First-principles data

Compound	Symmetry	Theory	Result
monoclinic Ra2BiCmO6	C2/m, No. 12	r2SCAN shifted to the HSE06 gap	refractive index at long wavelengths 2.23; electronic permittivity 4.96; refractive index at 589 nm 2.42; birefringence at long wavelengths 0.015; birefringence at 589 nm 0.012; onset of direct absorption at 1 per μm 2.47 eV
orthorhombic TiNiRuIr	Pmmm, No. 47	r2SCAN meta-GGA	interband ε2 (0.5 eV) 58; interband ε2 (0.75 eV) 46; interband ε2 (1 eV) 43; interband ε2 (1.25 eV) 40; interband ε2 (1.5 eV) 38; interband ε2 (2 eV) 43
sodalite-type tetracalcium trialuminate	-	GW (G0W0 from r2SCAN)	calculated least direct gap 6.75 eV; quasiparticle weight at valence top 0.77; quasiparticle weight at conduction bottom 0.87
PbCo2Cl6	C2/m	r2SCAN+U+rVV10	magnetic moment 0.00 μB/atom
tetragonal Ti2TaZnC	P4/mmm, No. 123	r2SCAN meta-GGA	resistivity times mean free path along worst axis 15.7 ×10⁻¹⁶ Ω m²
InGa6	P4/nbm	r2SCAN meta-GGA	formation energy 0.07 eV/atom
monoclinic Cm2SCl4	C2/c, No. 15	r2SCAN meta-GGA	electron density of states mass 31 m_e; effective density of conduction states at 300 K 4.4e+21 per cm³; distance to the next conduction band of its spin 0.00 eV; hole mass 3.9 m_e; hole density of states mass 5.7 m_e; effective density of valence states at 300 K 3.4e+20 per cm³
cubic Ce3In	Pm-3m, No. 221	r2SCAN meta-GGA	log moment slope with log volume 1.54; hydrostatic bulk modulus 36.7 GPa
monoclinic C6H6Br2Cl2CuN4	P21/c, No. 14	r2SCAN+rVV10	electrons per atom (filled shells, Cu 3d) 9.3; band centre from the valence band top (filled shells, Cu 3d) -2.18 eV; electrons per atom (filled shells, C 2p) 2.7; band centre from the valence band top (filled shells, C 2p) -5.13 eV; electrons per atom (filled shells, N 2p) 3.3; band centre from the valence band top (filled shells, N 2p) -5.75 eV
tetragonal Rb3NiH5	P4/mbm, No. 127	r2SCAN meta-GGA	electron effective mass 1.30 m_e
rhombohedral CaMg2AgAu4	R-3m, No. 166	r2SCAN meta-GGA	states at the Fermi level 0.31 per eV per atom
tetragonal ZnIn4Ga	I422, No. 97	r2SCAN meta-GGA	field gradient Vzz (Zn) -0.75 ×10²¹ V/m²; field gradient's asymmetry (Zn) 0.00; quadrupole coupling size (Zn) 2.20 MHz; highest NQR line (Zn) 0.660 MHz; field gradient Vzz (In) 1.42 ×10²¹ V/m²; field gradient's asymmetry (In) 0.72
rhombohedral Ba3CdIrO6	R-3c, No. 167	r2SCAN meta-GGA	electrons per atom (filled shells, Ba 5p) 5.9; band centre from the valence band top (filled shells, Ba 5p) -12.30 eV; electrons per atom (filled shells, Cd 4d) 9.9; band centre from the valence band top (filled shells, Cd 4d) -8.23 eV; electrons per atom (filled shells, Ir 5d) 6.7; band centre from the valence band top (filled shells, Ir 5d) -3.45 eV
defect chalcopyrite HgAl2S4	-	r2SCAN meta-GGA	electrons per atom (filled shells, Hg 5d) 9.9; band centre from the valence band top (filled shells, Hg 5d) -5.79 eV; electrons per atom (filled shells, Al 3p) 1.6; electrons per atom (filled shells, S 3p) 4.8; band centre from the valence band top (filled shells, S 3p) -1.96 eV
rhombohedral La2CBr2	R-3m, No. 166	r2SCAN+rVV10	electron effective mass 0.73 m_e
monoclinic FrPN2	C2/c, No. 15	r2SCAN meta-GGA	mean Bader charge (Fr) 0.87 e; mean Bader charge (P) 3.48 e; mean Bader charge (N) -2.17 e
B2 TaMo	-	r2SCAN meta-GGA	nearest neighbours (Ta–Mo) 2.78 Å
tetragonal La2ZnP4	P-4m2, No. 115	r2SCAN meta-GGA	interband ε2 (0.5 eV) 9.9; interband ε2 (0.75 eV) 17; interband ε2 (1 eV) 8.6; interband ε2 (1.25 eV) 8.9; interband ε2 (1.5 eV) 5.9; interband ε2 (2 eV) 6.1
triclinic KCu3F6	P1, No. 1	r2SCAN meta-GGA	magnetic moment 0.20 μB/atom
cubic MnCoPdAl	F-43m, No. 216	r2SCAN meta-GGA	mean Bader charge (Mn) 0.67 e; mean Bader charge (Co) -0.68 e; mean Bader charge (Pd) -1.74 e; mean Bader charge (Al) 1.75 e
orthorhombic Zr2ZnN	Cmcm, No. 63	r2SCAN meta-GGA	reflectance (450 nm) 53 %; reflectance (550 nm) 53 %; reflectance (633 nm) 57 %; reflectance (650 nm) 57 %
YAg2ScSe4	P2/m	r2SCAN meta-GGA	calculated band gap 1.45 eV
Ca3Ni3Ga8	Immm	r2SCAN meta-GGA	formation energy -0.47 eV/atom
cubic CmO2	Fm-3m, No. 225	r2SCAN meta-GGA	calculated band gap with spin-orbit coupling 0.00 eV
rhombohedral CsAg2CeCl6	R-3, No. 148	r2SCAN+U shifted to the HSE06 gap	refractive index at 589 nm (across c) 1.64; refractive index at 589 nm (along c) 1.62
monoclinic Fr4RhO4	C2/m, No. 12	r2SCAN+rVV10	field gradient Vzz (Rh) 11.8 ×10²¹ V/m²; field gradient's asymmetry (Rh) 0.04; field gradient Vzz (O) -6.94 ×10²¹ V/m²; field gradient's asymmetry (O) 0.06; quadrupole coupling size (O) 4.30 MHz; highest NQR line (O) 1.29 MHz
orthorhombic WRh2	Pnma, No. 62	r2SCAN meta-GGA	calculated band gap with spin-orbit coupling 0.00 eV
tetragonal SrIrZn2Ga	P4/mmm, No. 123	r2SCAN meta-GGA	nearest neighbours (Ir–Ga) 2.36 Å; nearest neighbours (Ir–Zn) 2.42 Å; nearest neighbours (Sr–Zn) 3.38 Å
Y2HfPt3Si4	P-4m2	r2SCAN meta-GGA	plasma frequency 3.34 eV; rms Fermi velocity 4.79 ×10⁵ m/s; resistivity times mean free path 24.1 ×10⁻¹⁶ Ω m²; lowest plasma frequency 1.40 eV; highest plasma frequency 3.97 eV; resistivity times mean free path along best axis 17.7 ×10⁻¹⁶ Ω m²
hexagonal Hf3Fe2Zn3	P-62m, No. 189	r2SCAN meta-GGA	plasma frequency 3.47 eV; rms Fermi velocity 3.70 ×10⁵ m/s; resistivity times mean free path 17.4 ×10⁻¹⁶ Ω m²; lowest plasma frequency 1.98 eV; highest plasma frequency 5.31 eV; resistivity times mean free path along best axis 7.90 ×10⁻¹⁶ Ω m²
hexagonal Zr2AsTe	P63/mmc, No. 194	r2SCAN meta-GGA	electrons per atom (filled shells, Te 5s) 1.7; band centre from the Fermi level (filled shells, Te 5s) -12.68 eV; electrons per atom (filled shells, Te 5p) 4.4; band centre from the Fermi level (filled shells, Te 5p) -4.39 eV
Hf2Co2Ir2GaAl	P-4m2	r2SCAN meta-GGA	mean Bader charge (Hf) 1.67 e; mean Bader charge (Co) -0.41 e; mean Bader charge (Ir) -2.33 e; mean Bader charge (Ga) 0.32 e; mean Bader charge (Al) 1.82 e